| compound | space group | method | result |
|---|---|---|---|
| Ta2Co3Ni2 | C2/m | r2SCAN | log moment slope with log volume 3.53; hydrostatic bulk modulus 181 GPa |
| orthorhombic Pd4SiP | No. 62 | r2SCAN | reflectance (450 nm) 50 %; reflectance (550 nm) 51 %; reflectance (633 nm) 52 %; reflectance (650 nm) 53 % |
| triclinic CaMg5(CO3)(PO4)3(OH) | No. 2 | r2SCAN+rVV10 shifted to the HSE06 gap | onset of direct absorption at 1 per μm 7.82 eV; theoretical onset above band gap 0.63 eV; onset of direct absorption at 10 per μm 8.42 eV; direct absorption at 589 nm 0.00 per μm; efficiency of an ideal solar cell 0.5 μm thick by direct absorption 0.0 % |
| Fe2Rh4Ir3 | C2/m | r2SCAN | volume 13.6 Å³/atom |
| tetragonal SrRu2Sn2B | No. 123 | r2SCAN | bulk modulus 110 GPa |
| C19H14FeNO3Re | P-1 | r2SCAN+rVV10 | nearest neighbours (H–C) 1.08 Å; nearest neighbours (C–O) 1.16 Å; nearest neighbours (N–C) 1.28 Å; nearest neighbours (C–C) 1.42 Å; nearest neighbours (Re–C) 1.90 Å; nearest neighbours (Fe–C) 2.02 Å |
| C9H16DyNaO9 | P-1 | r2SCAN+rVV10 | elastic constant (C45) -1.4 GPa; elastic constant (C46) -1.9 GPa; elastic constant (C56) 1.6 GPa |
| Y4Au10Cd3 | Cmce | r2SCAN | formation energy -0.74 eV/atom |
| LaBiSe3 | Pnma | r2SCAN+rVV10 | mean Bader charge (La) 1.82 e; mean Bader charge (Bi) 1.20 e; mean Bader charge (Se) -1.01 e |
| monoclinic ZrTe2I2 | No. 12 | r2SCAN+rVV10 | nearest neighbours (Te–Te) 2.70 Å; nearest neighbours (Zr–I) 2.94 Å |
| orthorhombic ScHf3Co4 | No. 47 | r2SCAN | nearest neighbours (Hf–Co) 2.69 Å; nearest neighbours (Sc–Co) 2.74 Å |
| tetragonal Tl2Ni2O5 | No. 123 | HSE06 | theoretical band gap 0.00 eV |